When an O atom (bonded to 3 Al at 1.77 to 1.83 Å; 2.3 Å from the defect's centre; 3.7 Å into the amorphous Al2O3 from the interface) at an O vacancy (charge 0; 3.1 Å into the amorphous Al2O3 from the interface) in a stack of amorphous HfO2 on an amorphous Al2O3 substrate is calculated with DFT-HSE06 (remark: one small model of the interface), the ground-state IAO charge of O is -0.91 e.
When an added O atom (bonded to 2 Si at 1.59 to 1.66 Å with an angle of 124°; 0.8 Å into the amorphous SiO2 from the interface) at interstitial O (charge -2; 0.8 Å into the amorphous SiO2 from the interface) in a stack of SiO2 film on Si3N4 is calculated with DFT-HSE06 (remark: one small model of the interface; atoms move off their sites), the ground-state IAO charge of O is -0.93 e.
When an O atom (bonded to 2 Si at 1.61 Å with an angle of 173°; 3.1 Å from the defect's centre; 2.5 Å into the amorphous SiO2 from the interface at the Ga face (0001) of GaN) at a Ga dangling bond (backed by three N) with added F (charge 0; at the interface at the Ga face (0001) of GaN) in a stack of GaN capped with SiO2 on its polar surfaces is calculated with DFT-HSE06 (remark: one small model of the interface), the ground-state IAO charge of O is -0.92 e.
When an O atom (bonded to 4 Hf at 2.11 to 2.33 Å; 1.9 Å into the amorphous HfO2 from the SiO2/HfO2 interface nearest the channel's upper face) in a stack of HfO2/SiO2 on strained Si0.5Ge0.5(001) lattice-matched in plane to Si is calculated with DFT-HSE06 (remark: one small model of the interface; the alloy is an ordered stand-in), the ground-state IAO charge of O is -0.81 e.
We ran DFT-HSE06 on an O atom (bonded to 3 In at 2.06 to 2.28 Å; 3.4 Å from the defect's centre; 5.4 Å into the amorphous In2O3 from the interface) at Al on In's site with added H (charge +1; 3.5 Å into the amorphous In2O3 from the interface) in a stack of amorphous HfO2 on an amorphous In2O3 substrate (remark: one small model of the interface; includes a wider rearrangement of the stack) and found that its ground-state IAO charge of O is -0.83 e.
We ran DFT-HSE06 on an O atom (bonded to 1 Si at 1.58 Å and 1 Hf at 2.07 Å with an angle of 97°; 4.7 Å from the defect's centre; 0.5 Å into the amorphous SiO2 from the interface) at an O vacancy (charge -2; 3.0 Å into the orthorhombic Hf0.5Zr0.5O2 from the interface) in a stack of o-Hf0.5Zr0.5O2(100) on a-SiO2 (remark: one small model of the interface; the alloy is an ordered stand-in) and found that its ground-state IAO charge of O is -0.88 e.
When an O atom (bonded to 2 Ge at 1.72 to 1.73 Å with an angle of 158°; 3.6 Å from the defect's centre; 2.9 Å into the amorphous GeO2 from the interface) at a Ge dangling bond (backed by two Ge and one O) with added F (charge 0; 0.1 Å into the Ge from the interface) in a stack of GeO2/Ge(001) interface is calculated with DFT-HSE06 (remark: one small model of the interface), the ground-state IAO charge of O is -0.85 e.
We ran DFT-HSE06 on an O atom (bonded to 1 Ga at 2.00 Å and 3 Hf at 2.10 to 2.31 Å; 2.4 Å from the defect's centre; 1.5 Å into the amorphous HfO2 from the interface) at an O vacancy (charge 0; 2.0 Å into the amorphous HfO2 from the interface) in a stack of amorphous HfO2 on an amorphous InGa3Zn2O8 substrate (remark: one small model of the interface; this charge may be bound only by the small cell) and found that its ground-state IAO charge of O is -0.76 e.
When an O atom (bonded to 2 Si at 1.61 to 1.63 Å with an angle of 149°; 3.4 Å from the defect's centre; 1.4 Å into the amorphous SiO2 from the interface) at an O vacancy (charge 0; 4.6 Å into the amorphous SiO2 from the interface) in a stack of m-HfO2(001) on a-SiO2 is calculated with DFT-HSE06 (remark: one small model of the interface), the ground-state IAO charge of O is -0.93 e.
We ran DFT-HSE06 on an O atom (bonded to 2 Si at 1.63 to 1.64 Å with an angle of 129°; 2.7 Å from the defect's centre; 0.5 Å into the amorphous SiO2 from the interface) at N on C's site with added H (charge 0; 2.1 Å into the 4H-SiC from the interface) in a stack of SiO2/4H-SiC(11-20) stack (remark: one small model of the interface) and found that its ground-state IAO charge of O is -0.90 e.
We ran DFT-HSE06 on an O atom (bonded to 1 Si at 1.61 Å and 2 Hf at 2.15 to 2.32 Å; 3.3 Å from the defect's centre; 0.4 Å into the amorphous HfO2 from the SiO2/HfO2 interface nearest the channel's lower face) at Si on Hf's site (charge 0; 1.9 Å into the amorphous HfO2 from the SiO2/HfO2 interface nearest the channel's lower face) in a stack of HfO2-on-SiO2 dielectric stack on the (001) surface of silicon (remark: one small model of the interface; includes a wider rearrangement of the stack) and found that its ground-state IAO charge of O is -0.88 e.
We ran DFT-HSE06 on an O atom (bonded to 1 Zn at 1.98 Å and 3 In at 2.14 to 2.36 Å; 4.6 Å from the defect's centre; 2.5 Å into the amorphous In3GaZn2O8 from the interface) at an O vacancy (charge +2; 5.2 Å into the amorphous In3GaZn2O8 from the interface) in a stack of amorphous Al2O3 on amorphous In3GaZn2O8 (remark: one small model of the interface; includes a wider rearrangement of the stack) and found that its ground-state IAO charge of O is -0.96 e.
We ran DFT-HSE06 on an O atom (bonded to 3 Al at 1.74 to 1.90 Å; 2.2 Å from the defect's centre; 3.0 Å into the amorphous Al2O3 from the interface at the Ga face (0001) of Al0.25Ga0.75N) at an O vacancy (charge 0; 3.6 Å into the amorphous Al2O3 from the interface at the Ga face (0001) of Al0.25Ga0.75N) in a stack of Al0.25Ga0.75N(0001) with an overlayer of Al2O3 (remark: one small model of the interface; the glass has partly ordered) and found that its ground-state IAO charge of O is -0.91 e.
We ran HSE06 on HSE06+D3(BJ) geometries on an O atom (bonded to 4 Hf at 2.13 to 2.35 Å; 2.1 Å from the defect's centre; 6.3 Å into the amorphous HfO2 from the interface) at an O vacancy (charge +2; 4.2 Å into the amorphous HfO2 from the interface) in a stack of a-HfO2/ML-WSe2 (remark: one small model of the interface; atoms move off their sites) and found that its ground-state IAO charge of O is -0.81 e.
We ran DFT-HSE06 on an O atom (bonded to 3 Al at 1.74 to 1.95 Å; 2.7 Å from the defect's centre; 3.2 Å into the amorphous Al2O3 from the interface) at an O vacancy with added 2 H (charge 0; 0.8 Å into the amorphous Al2O3 from the interface) in a stack of amorphous Al2O3 on an amorphous SiO2 substrate (remark: one small model of the interface) and found that its ground-state IAO charge of O is -0.89 e.
When an O atom (bonded to 4 Al at 1.86 to 2.18 Å; 4.3 Å from the defect's centre; 3.1 Å into the amorphous Al2O3 from the interface at the Si face (0001) of 4H-SiC) at an O vacancy (charge 0; 5.3 Å into the amorphous Al2O3 from the interface at the C face (000-1) of 4H-SiC) in a stack of Al2O3 on 4H-SiC(0001) is calculated with DFT-HSE06 (remark: one small model of the interface), the ground-state IAO charge of O is -0.86 e.
We ran DFT-HSE06 on an O atom (bonded to 2 Zn at 2.04 to 2.12 Å, 1 Hf at 2.06 Å and 1 In at 2.34 Å; 2.3 Å from the defect's centre; 1.0 Å into the amorphous InGaZn4O7 from the interface) at an O vacancy (charge 0; 0.6 Å into the amorphous InGaZn4O7 from the interface) in a stack of amorphous HfO2 on an amorphous InGaZn4O7 substrate (remark: one small model of the interface) and found that its ground-state IAO charge of O is -1.03 e.
When an O atom (bonded to 1 P at 1.65 Å and 1 Si at 1.67 Å with an angle of 158°; bonded to the added P; 0.1 Å into the Si from the interface) at a Si dangling bond (backed by two Si and one O) with P in place of the Si (charge 0; 0.5 Å into the Si from the interface) in a stack of Al2O3/Si(001) interface is calculated with DFT-HSE06 (remark: one small model of the interface), the ground-state IAO charge of O is -0.85 e.
We ran DFT-HSE06 on an O atom (bonded to 3 Hf at 2.05 to 2.28 Å; 4.0 Å from the defect's centre; 2.8 Å into the amorphous HfO2 from the interface) at an O vacancy with added 2 H (charge 0; at the interface) in a stack of HfO2/Si(001) interface (remark: one small model of the interface) and found that its ground-state IAO charge of O is -0.80 e.
We ran DFT-HSE06 on an O atom (bonded to 2 Si at 1.62 to 1.66 Å with an angle of 136°; 3.6 Å from the defect's centre; 0.5 Å into the amorphous SiO2 from the interface) at a Si dangling bond (backed by three Si, a centre of the Pb family) (charge 0; spin moment 1 μB; 1.1 Å into the Si from the interface) in a stack of SiO2 on Si(111) (remark: one small model of the interface) and found that its ground-state IAO charge of O is -0.90 e.
We ran DFT-HSE06 on an O atom (bonded to 1 H at 0.97 Å, 1 Ga at 1.85 Å and 1 Zn at 1.94 Å; bonded to the added H; 1.5 Å into the amorphous InGaZnO4 from the interface) at Sn on Ga's site with added H (charge +2; 2.0 Å into the amorphous InGaZnO4 from the interface) in a stack of amorphous Al2O3 on an amorphous InGaZnO4 substrate (remark: one small model of the interface; includes a wider rearrangement of the stack) and found that its ground-state IAO charge of O is -0.85 e.
We ran DFT-HSE06 on an added O atom (bonded to 1 Al at 1.80 Å and 2 Ga at 1.90 to 1.92 Å; 1.1 Å into the Al0.25Ga0.75N from the interface at the N face (000-1) of Al0.25Ga0.75N) at an N dangling bond (backed by two Ga and one Al) with O in place of the N (charge 0; 1.1 Å into the Al0.25Ga0.75N from the interface at the N face (000-1) of Al0.25Ga0.75N) in a stack of Al0.25Ga0.75N capped with SiO2 on its polar surfaces (remark: one small model of the interface) and found that its ground-state IAO charge of O is -0.78 e.
When an O atom (bonded to 1 H at 0.97 Å, 2 Zn at 1.99 to 2.05 Å and 1 In at 2.22 Å; bonded to the added H; 6.7 Å into the amorphous InGaZn4O7 from the other interface) at interstitial H (charge +1; 6.9 Å into the amorphous InGaZn4O7 from the interface) in a stack of amorphous Al2O3 on amorphous InGaZn4O7 is calculated with DFT-HSE06 (remark: one small model of the interface; atoms move off their sites), the ground-state IAO charge of O is -0.97 e.
We ran DFT-HSE06 on an O atom (bonded to 1 H at 0.98 Å, 1 Zn at 1.99 Å and 1 Hf at 2.12 Å; bonded to the added H; 0.1 Å into the amorphous HfO2 from the interface) at an O vacancy with added 2 H (charge +4; at the interface) in a stack of amorphous HfO2 on an amorphous In3GaZn2O8 substrate (remark: one small model of the interface; includes a wider rearrangement of the stack; the passivant doesn't stay bonded at the defect) and found that its ground-state IAO charge of O is -0.94 e.